Task: estimate the MACE-MPA-0 (machine-learned potential) result for IrRu3Se8 [R-3].
Answer: transverse speed of sound in a polycrystal 3.460 km/s and elastic Debye temperature 434.6 K

Q: What does GGA-PBE give for the (001) surface of MnP-type ZrTe [Pnma] (3.5 Å film)?
A: The density of states within about 0.2 eV of the Fermi level is 1.814 states/eV per atom.